Simulation summary

At the rev-vdW-DF2 level, L10 AuCu (remark: doubtful) shows an avg. Fermi velocity v_F of 9.451 10⁵ m/s.
At the DFT-PBE level, HgCd4Te5 (I-4) (on the lattice of HgZn4Te5) shows an electron band mass of 0.07 m_e.